Simulation summary

Within PBEsol on HSE06 geometries, N on O's site next to interstitial Cu in α-quartz SiO2 (P3221) (charge +1, spin 1/2, about C1 symmetry, nucleus: O with 2 Si at 1.61 to 1.63 Å, 2.82 Å from the atom with the most spin) is found to have an isotropic ¹⁷O hyperfine constant A_iso of -1.46 MHz, an anisotropic part b of the ¹⁷O hyperfine interaction (A∥ = a_iso + 2b) of -1.41 MHz, a ¹⁷O nuclear quadrupole coupling e²Qq/h of -5.20 MHz and a spin density integrated over the atom's Voronoi cell of 0.007 electrons.
Within r²SCAN, an O atom (of a hydroxyl; neighbours Zn at 2.05 Å (which has 4 O), In at 2.12 Å (5 O); H at 0.967 Å; 0.97 Å from the defect) at interstitial H (charge +1; as a hydroxyl; nearest metals In at 2.5 Å, Zn at 2.6 Å, Zn at 2.8 Å, Ga at 2.9 Å and Zn at 3.2 Å) in amorphous InGaZnO4 with a low mass density of 5.53 g cm⁻³ (remark: not checked against measurements; a learned potential made the glass; without the cell's charged background, about 0.2 eV higher per unit of positive charge; with the core hole its sign may differ) is found to have an initial-state O 1s core-level shift (CLS) from the mean O binding energy in the defect-free film of 0.78 eV and an initial-state oxygen 1s core-electron binding energy minus that of the same atom without the defect of 1.49 eV.
Within CCSD(T)//ωB97X-D3(BJ), gaseous HCS (name: thioformyl radical) is found to have an ionization energy (adiabatic) of 7.57 eV.
Within rev-vdW-DF2//r²SCAN+rVV10, a full inhibitor layer of pyridine (bound by pyridine + H* → C5H6N*) on amorphous WO3 with 4.1 OH per nm² (a model of tungsten's native oxide) (1.46 nm² cell, 1.4 molecules per nm²) (remark: r2SCAN+rVV10 missed its lab check on layers' densities and losses; one more molecule would fit; one patch of a glass that a learned potential made; this layer may not form) is found to have a layer-averaged reaction energy per molecule of -1.16 eV and a ΔE_rxn for re-adsorbing the most weakly bound molecule of -1.03 eV.
Within B2GP-PLYP-D3(BJ)//ωB97X-D3(BJ), O atom elimination from TeO2F2 upon gas-phase electron capture to leave the TeOF2⁻ anion (remark: not checked against measurements) is found to have a thermodynamic energy threshold E_thr at 0 K of -0.30 eV.
The reaction C5H14NSi* + H2 → SiMe3(NMe2) + H* at a full inhibitor layer of (dimethylamino)trimethylsilane (bound by SiMe3(NMe2) → SiC5H14N* + ½ H2; 2.0 per nm²) on clean (110) surface of molybdenum (1.54 nm² cell, gas at 10 Pa) was studied in transition-state theory on optB88-vdW//r²SCAN+rVV10 (remark: r2SCAN+rVV10 missed its lab check on layers' densities and losses), where its Arrhenius activation energy referenced to the adsorbed state at 250 °C equals 0.18 eV, its base-10 logarithm of the unimolecular rate constant from the adsorbed state in s⁻¹ at 250 °C equals 10.6, its log10(k_−1/s⁻¹) for the reverse step at 250 °C equals 6.9, its Arrhenius desorption energy E_des of the gaseous product, T = 250 °C equals 1.04 eV, its 250 °C desorption rate constant of the gaseous product, as log10(k/s⁻¹) equals 8.5 and its base-10 logarithm of the reactive sticking coefficient, 250 °C equals -4.0.
Within LAK on r²SCAN geometries, an H atom (neighbours Zn at 1.81 Å (which has 4 O); nearest O at 2.17 and 2.25 Å) with the most spin in its sphere at interstitial H (charge 0; as H on metal; nearest metals Zn at 1.8 Å, Zn at 2.3 Å, Zn at 2.4 Å, Ga at 2.7 Å and Ga at 2.8 Å) in amorphous Ga-Zn oxide (Ga:Zn = 1:2) (remark: a learned potential made the glass; the structure isn't a minimum in HSE06; this form is never the stable one in HSE06) is found to have a ¹H a_iso of 1007 MHz, a ¹H hyperfine coupling tensor principal component (smallest in magnitude) of 1001 MHz, a second-strongest principal hyperfine coupling to the hydrogen-1 nucleus of 1009 MHz and a principal ¹H hyperfine coupling constant of greatest magnitude of 1012 MHz.
Within HSE, silicon dangling bond with two Si neighbors and one O neighbor, near the interface between Si(001) and Al2O3 (0.6 Å into the Si from interface 1, the upper (001) face of Si against Al2O3) (remark: one site in one model) is found to have a total spin magnetic moment (q = 0) of 1 μ_B, a shortest interatomic distance from the Si atom to a bonded neighbour, O, charge state 0 of 1.661 angstrom, an IAO atomic charge of Si for the defect in charge state 0 of 0.54 e and a highest Hirshfeld atomic spin density, on Si, q = 0 of 0.53 μ_B.
Within HSE, Nb on Mo's site beside O on S's site in free-standing monolayer 2H-MoS2 (remark: such sites, shapes and spins missed their lab check) is found to have a minimum O–Mo distance for defect charge -1 of 2.04 angstrom and a Bader charge on O (q = -1) of -1.12 e.
Within r²SCAN+rVV10, an inhibitor layer of pyrrole (bound by pyrrole → C4H4N* + ½ H2) on bare TiN(100) (1.78 nm² cell, 0.6 molecules per nm²) is found to have a van der Waals surface coverage of 0.15, a widest opening diameter of 12.4 angstrom and a mean molecular height above the surface, measured to the topmost atom of 3.3 angstrom.
Bis(ethylbenzene)molybdenum adsorbed on a full inhibitor layer of (dimethylamino)trimethylsilane (bound by SiMe3(NMe2) → SiC5H14N* + ½ H2; 2.0 per nm²) on bare W(110) (1.48 nm² cell) was studied in r²SCAN+rVV10 (remark: not checked against measurements; a structure isn't fully relaxed), where its molecular E_ads, negative for exothermic adsorption equals -0.77 eV.
Within r²SCAN, vacancy-assisted Ag migration in TaSi2 (P6_222, #180) (on Si's site, paired with a vacancy of Si, rich limits set by the pure elements or spontaneous vacancies, ignoring other compounds) (remark: this method missed its lab check; diffusion in real samples may be far faster) is found to have an activation energy of diffusion with equilibrium vacancies, Ta-rich of 2.22 eV and an activation energy of diffusion with equilibrium vacancies, Si-rich of 2.91 eV.